Computed values

CoNiSi4 in P4/mmm (+1.5% uniaxial strain along [001], other dimensions held) was studied in AM05, where its electronic DOS in a window of about ±0.2 eV centered on the Fermi energy equals 0.190 states/eV per atom, its strain energy Es equals 2.191 meV per atom and its uniaxial stress (tension positive) equals 3.747 GPa.
CuLaOSe in P4/nmm ((001) in-plane biaxial strain of +2%) was studied in LDA (remark: doubtful), where its mean in-plane stress (negative in compression) equals 2.965 GPa.
Within PET-OMat-S+D3(BJ) (machine-learned potential), a sheet of InGaSe2 (+2% uniaxial strain along a shortest lattice vector, other dimensions held) is found to have a strain energy Es of 2.336 meV per atom and a uniaxial stress (tension positive) of 1.113 N/m.
Within WC, Ge₂N₈Si₃Sn in C2 ((001) in-plane biaxial strain of +1%) (remark: doubtful) is found to have a direction-averaged hole mass mh (harmonic mean) of 1.348 m_0.